* (0001)-oriented wurtzite-phase ZnO, surface-hydroxylated to 5.6 bridging OH groups/nm², C atom (in C9H21O3Ti; bonded to H, O and 2 C; C-O 1.41 Å, C-C 1.52 Å; one of 2 alike) of the adsorbed product of the step O-H* + Ti(OiPr)4 → O-Ti(OiPr)3* + iPrOH, coverage 0.92 per nm²: r2SCAN ΔSCF on r2SCAN+rVV10 geometries (remark: not checked against measurements; the slab has an unscreened polarization field; the product may have lower forms) core-level C 1s binding-energy shift (relative to C bonded to H, O and 2 C in gaseous Ti(OiPr)4) -2.71 eV, initial-state part of the C 1s shift (relative to C bonded to H, O and 2 C in gaseous Ti(OiPr)4) -1.82 eV, final-state (screening) part of the C 1s shift (relative to C bonded to H, O and 2 C in gaseous Ti(OiPr)4) -0.89 eV
* zinc-blende GaAs [F-43m], Si on As's site next to Si on As's site, charge 0: r²SCAN (remark: such values missed their lab check, which had only other elements; the ground state's spin is unsure; one k-point can split like atoms by about 0.3 eV) initial-state Ga 2p binding-energy shift from the perfect crystal (one atom 1.5 Å from the defect's centre) -0.61 eV, initial-state Ga 2p binding-energy shift from the perfect crystal (mean over 4 atoms 3.1 Å from the defect's centre) -0.50 eV, initial-state Ga 2p binding-energy shift from the perfect crystal (mean over 2 atoms 4.2 Å from the defect's centre) -0.29 eV
* amorphous In-Ga-Zn oxide (In:Ga:Zn = 1:1:4), O atom (bonded to 1 In and 3 Zn; 2.59 Å from the defect) at interstitial H (charge -1; as a hydroxyl; nearest metals Zn at 2.3 Å, Zn at 2.7 Å, Zn at 2.7 Å, Ga at 2.8 Å and In at 2.8 Å): HSE06 on r2SCAN geometries (remark: such values missed their lab check; a learned potential made the glass; metals trap two of the electrons, and in HSE06 such forms are almost never as stable as charge +1; includes a lasting rearrangement of the glass) quadrupole coupling C_Q of ¹⁷O 4.10 MHz
* reaction cyclo[CH2CH2CH2CHCHCH]* → chd* + H* on Al/Ru-terminated RuAl(110), chd: 1,3-cyclohexadiene: RPBE//rev-vdW-DF2 activation barrier from the adsorbed reactant 0.26 eV
* surface reaction CHCHCHCHCC_ads → CCHCHCHCC_ads + H_ads on single-crystal Rh(100): optB88-vdW//rev-vdW-DF2 (remark: not checked against measurements) reaction energy (each species adsorbed separately) -0.06 eV
* a-In–Ga–Zn–O with cation ratio In:Ga:Zn = 2:2:1, O atom (of a hydroxyl; neighbours Zn at 2.08 Å (which has 4 O), Zn at 2.08 Å (5 O), In at 2.18 Å (5 O); H at 0.988 Å; 0.99 Å from the defect) at interstitial H (charge +1; as a hydroxyl; nearest metals Zn at 2.5 Å, Zn at 2.6 Å, Ga at 2.7 Å, In at 2.7 Å and In at 2.9 Å), 1 eV broadening, energy scale calibrated to ZnO's measured peak: r2SCAN with half a core hole (remark: not checked against measurements; a learned potential made the glass) peak cross-section of the O K-edge absorption (1st of 3 peaks) 1.00 Mb, peak cross-section of the O K-edge absorption (2nd of 3 peaks) 1.17 Mb, peak cross-section of the O K-edge absorption (3rd of 3 peaks) 1.19 Mb
* Cp adsorbed on Si-terminated Mo5Si3(110): rev-vdW-DF2 shortest bond from adsorbate C to surface Si 1.91 Å, shortest bond from adsorbate C to surface Mo 2.39 Å, longest C-C bond length within the adsorbate 1.54 Å
* hafnium boride (HfB2) [P6/mmm], vacancy-mediated migration of lithium, on Hf's site, paired with a vacancy of Hf, rich limits set by the pure elements or spontaneous vacancies, ignoring other compounds: r²SCAN (remark: this method missed its lab check; may not be converged with the cell's size; diffusion in real samples may be far faster) activation energy of diffusion with equilibrium vacancies (Hf-rich) 10.14 eV, activation energy of diffusion with equilibrium vacancies (B-rich) 6.93 eV
* Si(100)-2×1 surface saturated with H–Si–Si–OH dimers, all oriented the same way within a row, surface Si atom (bonded to O and 2 Si, and to I of the adsorbate; 0.8 Å below the adsorbate-free surface's top heavy atom) beside reacted HI (split into I (on Si) and H (on Si)), coverage 0.85 per nm²: HSE06 ΔSCF on r2SCAN+rVV10 geometries (remark: its lab check passed, but had no case like this; the surface is metastable, as it has a lower form; other products may be lower) core-level Si 2p3/2 binding energy (from the vacuum level of the adsorbate-free surface, calibrated to one measured line) 105.40 eV, core-level Si 2p3/2 binding-energy shift (relative to the substrate's own line) 1.72 eV
* amorphous SiO_x network with stoichiometry x = 1.5 (represented by Si44O66), one Ar atom, at one cell's lowest site, centred 3.26 Å from the nearest atom of the undisturbed glass, closest contact Ar to O 3.27 Å, at rest: r2SCAN+rVV10 (remark: the glass is a bond-switching model) Bader charge of Ar 0.00 e, largest displacement of an atom of the glass 0.03 Å, strain energy of the glass 0.00 eV
* wurtzite AlN [P63mc], Tc on Al's site, net spin 4 μB at charge 0 and 5 μB at charge -1, in a metastable form at charge 0: HISS (remark: this method missed its lab check) transition level above valence band (0/-1) 3.87 eV, transition level below conduction band (0/-1) 2.75 eV
* H_i in the interfacial region of HfSiO4 on Si(001), 0.2 Å into the amorphous HfSiO4 from interface 2, the lower (001) face of Si against HfSiO4, bonded to 1 O at charge +1, bonded to 1 Si at charge -1: HSE (remark: one site in one model; its depth differs with its charge; this method missed its lab check) transition level above valence band of Si (+1/0) 0.65 eV, transition level below conduction band of Si (+1/0) 0.47 eV, transition level above valence band of amorphous HfSiO4 (+1/0) 3.99 eV, transition level below conduction band of amorphous HfSiO4 (+1/0) 1.91 eV
* a-In-Zn-O (cation ratio In:Zn = 1:3), Zn atom (bonded to 4 O; 3.15 Å from the defect) at an O vacancy holding two H (charge 0; as two H on metals; the missing O was bonded to 4 Zn; nearest metals Zn at 1.7 Å, Zn at 2.0 Å, Zn at 2.5 Å, Zn at 3.1 Å and Zn at 3.4 Å): r²SCAN (remark: not checked against measurements; a learned potential made the glass; includes a lasting rearrangement of the glass; with the core hole its sign may differ) initial-state Zn 1s binding-energy shift (relative to its element's mean in the defect-free film) -0.33 eV, initial-state Zn 1s binding-energy shift (relative to the same atom without the defect) 0.15 eV
* Os monomer on Ta(110): transition-state theory on RPBE with r2SCAN+rVV10's prefactor (remark: the same calculation in r2SCAN+rVV10 missed its lab check on barriers) rate per path of hopping in the easiest direction (25 °C) 0.019 s⁻¹, rate per path of hopping in the easiest direction (100 °C) 12 s⁻¹, rate per path of hopping in the easiest direction (250 °C) 18000 s⁻¹, rate per path of hopping in the easiest direction (400 °C) 1.1e+06 s⁻¹
* ZrO2(-111) (monoclinic, clean surface), C atom (bonded to 3 H and N; one of 6 alike) of intact adsorbed SiH(NMe2)3, coverage 0.75 per nm²: r2SCAN ΔSCF on r2SCAN+rVV10 geometries (remark: not checked against measurements) core-level C 1s binding-energy shift (relative to C bonded to 3 H and N in gaseous SiH(NMe2)3) -0.57 eV, initial-state part of the C 1s shift (relative to C bonded to 3 H and N in gaseous SiH(NMe2)3) 0.41 eV, final-state (screening) part of the C 1s shift (relative to C bonded to 3 H and N in gaseous SiH(NMe2)3) -0.98 eV
* MgZnO2 [Pmc21], interstitial Co, an ordered alloy: r2SCAN with HSE06 band edges (remark: a lower state may be missing; an unsure finite-size correction) zero phonon line (hole capture at charge +1) 2.42 eV, relaxation energy (hole capture at charge +1) 1.46 eV, mean phonon energy (hole capture at charge +1) 40 meV, lower bound on the Huang Rhys factor (hole capture at charge +1) 36.0, classical barrier to nonradiative capture (hole capture at charge +1) 0.16 eV, emission width at 300 K (hole capture at charge +1) 0.71 eV